Computed values

At the DFT-r2SCAN level, a Zn atom (bonded to 4 O; 3.28 Å from the defect) at interstitial H (charge +1; as a hydroxyl; nearest metals Ga at 2.4 Å, Ga at 2.5 Å, In at 2.5 Å, In at 2.6 Å and Zn at 3.3 Å) in InGaZnO4 (amorphous) (remark: such values missed their lab check; a learned potential made the glass) shows a quadrupole coupling C_Q of ⁶⁷Zn of -20.3 MHz and a field-gradient asymmetry η of 0.86.
At the DFT-r2SCAN level, the fcc Cu(111) / 7 atomic planes of Ta-terminated WC-type TaN(0001) / fcc Cu(111) junction (listed from the bottom up, matched at 4:3:4 surface cells, strained by up to 0.4%, each crystal's close-packed rows turned from the last one's by 30° then 30°, the two leads twinned) (remark: this method missed its lab check; an idealized interface; it has moments that may be an artifact) shows a work of adhesion (between the TaN and the upper Cu) of 3.85 J/m².
At the r2SCAN ΔSCF on HSE06 geometries level, an O atom (bonded to 2 Hf at 2.05 to 2.13 Å and 1 Zr at 2.13 Å; 2.7 Å from the defect's centre; 5.6 Å into the orthorhombic Hf0.5Zr0.5O2 from the interface) at an O vacancy (charge 0; 3.0 Å into the orthorhombic Hf0.5Zr0.5O2 from the interface) in a stack of (100)-oriented orthorhombic Hf0.5Zr0.5O2 on amorphous SiO2 (remark: atoms' shifts narrowly missed their lab check; one small model of the interface; the alloy is an ordered stand-in) shows a core-level O 1s binding-energy shift (relative to the mean line inside the orthorhombic Hf0.5Zr0.5O2 without the defect) of -0.07 eV.
At the rev-vdW-DF2//r2SCAN+rVV10 level, the reaction O-H* + HfCp2Cl2 → O-Hf(C5H5)Cl2* + CpH (HfCp2Cl2 = dichlorobis(cyclopentadienyl)hafnium) at a full inhibitor layer of aniline (bound by aniline + OH* → C6H6N* + H2O; 4.2 per nm²), less one molecule per cell, on a-HfO2 with a surface OH coverage of 6.7 per nm² (slab cell with a surface area of 1.19 nm²) (remark: not checked against measurements; from a constrained structure, not a true saddle; one patch of a glass that a learned potential made) shows a transition-state energy (relative to the separated reactants) of 1.68 eV, an activation barrier (from the adsorbed state) of 2.44 eV and a shift of the transition-state energy by the inhibitor (inhibited less uninhibited surface, each at its best site) of 2.10 eV.
According to PBEsol on rescaled r2SCAN geometries, the substitutional-interstitial Si-H pair (Si on the Cu site) in Cu (copper) (Fm-3m) (cell with 108 lattice sites, defect–defect distance 2.19 Å, 4 bridging host atoms, H 5-fold coordinated to Cu) (remark: not checked against measurements) has a binding energy (positive if they attract) of -0.342 eV.
At the HSE06-D3(BJ)//r2SCAN+rVV10 level, the reaction PH2* + H* → PH* + H2(g) (elimination from an adsorbed fragment; the group's H leaves with the other site's H) at the two atoms of one dimer (Ge-PH2 and Ge-H) on otherwise H-passivated Si(001)-2×1 surface (lateral cell area of 2.36 nm²) (remark: not checked against measurements) shows a reaction energy (to the separated products, at the best site found) of 1.19 eV.
At the r2SCAN+rVV10 level, tetragonal (P42/nmc) HfO2 with Y on 12.5% of the cation sites, Ge on 6.25% of the cation sites and compensating vacancies on 3.12% of the O sites (stress-free, one quasi-random Hf26Y4Ge2O62 cell) (remark: the tetragonal cell is distorted, and is tetragonal only on average) shows an effective coordination number of O of 3.2 and a mean bond length of O of 2.113 Å.
According to optB88-vdW//r2SCAN+rVV10, the reaction Mo(C6H6)2 → C12H11Mo* + H* (by C-H scission) at a full inhibitor layer of acetylacetone (enol) (bound by Hacac → C5H7O2* + ½ H2; 3.3 per nm²), less one molecule per cell, on bare Mo(110) (1.54 nm² cell) (remark: not checked against measurements; a spectator ligand has slipped on or left its metal; a structure isn't fully relaxed; from a constrained structure, not a true saddle) has a transition-state energy (relative to the separated reactants) of 1.59 eV, an activation barrier (from the adsorbed state) of 2.52 eV and a shift of the transition-state energy by the inhibitor (inhibited less uninhibited surface, each at its best site) of 4.22 eV.
At the r2SCAN-D4//ωB97X-D3(BJ) level, gaseous SeMe(NHMe) (name: methyl(methylamido)selenium) (remark: not checked against measurements; the ion is at best metastable) shows an adiabatic electron affinity (the anion is in loosely held pieces) of 0.11 eV and an anion vertical detachment energy (the anion is in loosely held pieces) of 2.13 eV.
At the r2SCAN+rVV10 level, the etch step I2(g) → I (on its neighbour I) + I (on the site's own Ge), with the surface's Ge-I parted, which frees I2 (the first reaction of I2 near the Ge-Si back bond of (*Si)GeI3) on Si(111), with one H on each top Si atom (1.15 nm² cell) shows a I-I distance at the transition state (a bond that the reaction breaks) of 2.97 Å and a lower bound on the transition state's imaginary frequency of 120 cm-1.
At the DFT-PBEsol level, polar orthorhombic (Pca21) ZrO2 with Ge on 6.25% of the cation sites ((001) film at -3% biaxial strain, one quasi-random Zr30Ge2O64 cell) (remark: not checked against measurements) shows a mean static permittivity (at fixed strain) of 24.8, a static permittivity normal to the film (at fixed strain) of 29.5, a mean optical permittivity of 5.49, a static permittivity along the long axis a (at fixed strain) of 20.0, a static permittivity along b (at fixed strain) of 25.1 and a static permittivity along the polar axis c (at fixed strain) of 29.5.
According to DFT-PBEsol, the band of the rock of CH3 bonded to Si (mixed with the bend of OH bonded to Si; antisymmetric Si-C stretch of CH3 bonded to Si; the highest in wavenumber of 3 such; 11 modes per cell) on trimethylsilylated amorphous SiO2 (2.1 OSiMe3 nm⁻², 2.1 OH nm⁻²) (A_cell = 1.5 nm²) (remark: not checked against measurements; one small patch, and a learned potential made the glass; rough, from few k-points) has an infrared intensity (per cell, summed over both in-plane directions) of 1200 km/mol.
According to DFT-r2SCAN, a-In-Ga-Zn-O (In:Ga:Zn = 2:1:1) containing an H_i defect (171-atom cell, configuration 2) (remark: a learned potential made the glass; not checked against measurements) has a mean energy over all O sites, relative to the most stable form found (charge +1) of 0.77 eV and a standard deviation of the energy over all O sites (charge +1) of 0.40 eV.
According to DFT (LDA), perovskite CaTiO3 with 3 Sn for Ti in 8 formula units (one quasi-random cell, stress-free) (remark: not checked against measurements) has an energy relative to 0.625 perovskite CaTiO3 + 0.375 perovskite CaSnO3 of 41.3 meV per formula unit.
According to r2SCAN+rVV10, one Kr atom in amorphous sp²-bonded BN (at one cell's bottleneck, in a ring of 9 B and 9 N atoms, centred 2.07 Å from the nearest atom of the undisturbed glass, closest contact Kr to N 2.60 Å, at the transition state) (remark: the glass is a bond-switching model; bonds of the glass change) has a harmonic wavenumber of the guest with the glass held still (highest mode) of 200 cm-1 and a harmonic wavenumber of the guest with the glass held still (2nd highest mode) of 110 cm-1.
At the rev-vdW-DF2 level, CH3O overlayer on HfN(100) with both Hf and N exposed (lateral cell area: 1.03 nm²) (remark: not checked against measurements; the program warned about an electronic state) shows a mean formation energy per adsorbate (1.0 per nm², against CH4(g), H2O(g) and H2(g)) of -0.74 eV, a mean formation energy per adsorbate (7.8 per nm², against CH4(g), H2O(g) and H2(g)) of -0.86 eV, a mean formation energy per adsorbate (8.8 per nm², against CH4(g), H2O(g) and H2(g)) of -0.82 eV and a mean formation energy per adsorbate (9.7 per nm², against CH4(g), H2O(g) and H2(g)) of -0.70 eV.
According to LAK on r2SCAN geometries, an O atom (bonded to 1 In and 3 Zn; 2.81 Å from the defect) at an O vacancy (charge +2; the missing O was bonded to 4 Zn; nearest metals Zn at 2.4 Å, Zn at 2.5 Å, Zn at 2.5 Å, Zn at 2.6 Å and Zn at 2.8 Å) in indium zinc oxide (amorphous, 1 In per 3 Zn) (remark: such values missed their lab check; a learned potential made the glass; the sign means little, as η is near 1) has a quadrupole coupling C_Q of ¹⁷O of 1.55 MHz.
At the harmonic transition-state theory on optB88-vdW//rev-vdW-DF2 level, the reaction SiH3* → SiH2* + H* on Ni/Si-terminated NiSi(010) (axes b < a < c) (remark: the same calculation in rev-vdW-DF2 missed its lab check on barriers; a pose with a barely broken bond is lower) shows a log10 of the forward rate constant in s⁻¹ (200 °C) of 8.0, a log10 of the forward rate constant in s⁻¹ (300 °C) of 8.8 and a log10 of the forward rate constant in s⁻¹ (400 °C) of 9.3.
At the transition-state theory on rev-vdW-DF2//r2SCAN+rVV10 level, H2 adsorbed on amorphous TiO2 with 4.1 OH per nm², carrying the product of O-H* + MoF6 → O-MoF5* + HF (with that O pulled off the surface in the product's settled form) (surface cell area 1.46 nm², p = 10 Pa) (remark: not checked against measurements; one patch of a glass that a learned potential made; the precursor's own reaction is doubtful; the reference surface relaxed to a lower form) shows a log10 of the equilibrium fractional coverage by the intact molecule, ignoring reactions (250 °C) of -6.9.
At the LAK on r2SCAN geometries level, an O atom (neighbours Zn at 1.91 Å (which has 4 O), Zn at 1.91 Å (4 O), In at 2.07 Å (6 O); H at 2.29 Å; 2.29 Å from the defect) at interstitial H (charge 0; as H on metal; nearest metals Zn at 1.8 Å, In at 2.0 Å, Zn at 2.8 Å, Zn at 2.9 Å and Zn at 3.0 Å) in indium zinc oxide (amorphous, 1 In per 5 Zn) (remark: a learned potential made the glass; the structure isn't a minimum in HSE06; this form is never the stable one in HSE06) shows an isotropic ¹⁷O hyperfine coupling of -41.2 MHz, a principal ¹⁷O hyperfine value (smallest in size) of -18.4 MHz, a principal ¹⁷O hyperfine value (middle in size) of -18.8 MHz and a principal ¹⁷O hyperfine value (largest in size) of -86.4 MHz.
According to LAK on r2SCAN geometries, a Ga atom (bonded to 4 O and 1 H; to 5 O without the defect; 1.86 Å from the defect) at interstitial H (charge -1; as H on metal; nearest metals Zn at 1.7 Å, Ga at 1.9 Å, Zn at 2.6 Å, Ga at 2.9 Å and In at 3.0 Å) in amorphous In-Ga-Zn oxide (In:Ga:Zn = 1:2:1) (remark: such values missed their lab check; a learned potential made the glass; usually not the lowest form at this charge; includes a lasting rearrangement of the glass) has a quadrupole coupling C_Q of ⁷¹Ga of 19.7 MHz.
According to rev-vdW-DF2, dissociation of adsorbed N2 into 2 adsorbed N atoms on Rh(211) (remark: not checked against measurements) has a reaction energy (each species adsorbed separately) of -0.47 eV.
At the binary-encounter-Bethe (BEB) theory on Hartree-Fock orbitals with an ωB97M-V threshold level, gaseous MoO2Cl (name: chlorodioxomolybdenum) (remark: not checked against measurements; Hartree-Fock's electronic state may differ from DFT's) shows a total electron-impact ionization cross section at 70 eV of 8.97 Å², a total electron-impact ionization cross section at 100 eV of 9.06 Å², a total electron-impact ionization cross section at 200 eV of 7.61 Å², a total electron-impact ionization cross section at 500 eV of 4.68 Å² and a total electron-impact ionization cross section at 1000 eV of 2.89 Å².
At the PBEsol ΔSCF on r2SCAN+rVV10 geometries level, an N atom (in C4H13N2Si; bonded to 2 C and Si; accepting an H bond from O; one of 2 alike) of the adsorbed product of the step O-H* + SiH(NMe2)3 → O-SiH(NMe2)2* + HNMe2 on hydroxylated α-Al2O3(0001), with 15.3 bridging OH per nm² (coverage 0.73 per nm²) (remark: not checked against measurements; the product may have lower forms) shows a core-level N 1s binding-energy shift (relative to N bonded to 2 C and Si in gaseous SiH(NMe2)3) of -0.69 eV.